First-principles data

Formula & Space group & Case & Theory & Remark & Result \\
\hline
MoPt$_{3}$Cu$_{2}$ & P4/mmm, No. 123 & - & GGA-PBEsol & - & lowest q = 0 optical phonon frequency ν$_{opt}$ (minus sign if imaginary) 65.92 cm⁻¹ \\
hexagonal zirconium monoxide & - & Sc$_\text{Zr}$ (6-fold site), doped with 16.7% scandium & LDA & - & D(E) averaged from about 0.4 eV below to about 0.4 eV above E$_{F}$ 0.288 states/eV per atom \\
ScZrGa$_{4}$ & Imm2, No. 44 & Ta$_\text{Sc}$, doped with 12.5% tantalum & HISS & - & D(E) averaged from about 0.4 eV below to about 0.4 eV above E$_{F}$ 0.262 states/eV per atom \\
Zr$_{2}$Ti$_{3}$Al & P$\bar{6}$2c, No. 190 & Ti$_\text{i}^{0}$, relative to the pure elements, supercell of 36 atoms & r²SCAN & - & energy of formation 2.18 eV \\
Mn$_{3}$Fe$_{3}$Ni & R3m, No. 160 & - & r²SCAN & doubtful: the cell may not be fully relaxed & length of lattice vector a 4.056 Å; c 17.69 Å \\
HfZr$_{5}$In$_{6}$ & Immm, No. 71 & - & HSE & doubtful: it includes the strain energy of another functional's geometry & formation energy per atom -0.39 eV/atom \\
Pb$_{4}$Sn$_{4}$S$_{2}$Te$_{5}$Se & P2/m, No. 10 & - & GGA-PBEsol & - & formation energy per atom -0.38 eV/atom \\
CeNiB4 & I4/mmm & neutral Ni vacancy, 24-atom cell & r²SCAN & - & average outward displacement of the defect's nearest neighbors 0.036 Å; max. displacement of host atoms 0.096 Å \\
CdHg4Se4Te & I-4m2 & - & PET-OMat-S (machine-learned potential) & - & lowest q = 0 optical phonon frequency ν$_{opt}$ (minus sign if imaginary) 19.80 cm⁻¹ \\
Pt4SSe7 & P3m1 & - & SOGGA & - & D(E) averaged from about 0.4 eV below to about 0.4 eV above E$_{F}$ 0.237 states/eV per atom \\
Ru$_{4}$BeSn$_{7}$ & Imma, No. 74 & distant pair & WC & - & D(E) averaged from about 0.4 eV below to about 0.4 eV above E$_{F}$ 0.647 states/eV per atom \\
PtPd$_{2}$Au & C2/m, No. 12 & (11$\bar{2}$0) facet, film thickness 6.9 Å & PET-OMat-S (machine-learned potential) & - & surface energy per unit area 1.47 J/m² \\